Computed values

ZrTaSi (space group I4/mmm) was studied in HSE03, where its computed band gap equals 0.00 eV.

TaCu2Al(110) (space group P4mm) (thickness t = 9.9 Å) was studied in DFT (LDA), where its computed band gap equals 0.00 eV.

Y2PdGa (space group P4/mmm) was studied in DFT (r2SCAN), where its computed band gap equals 0.00 eV.

PtAgBi2 (space group P-3m1) was studied in hybrid DFT (HSE06), where its computed band gap equals 0.00 eV.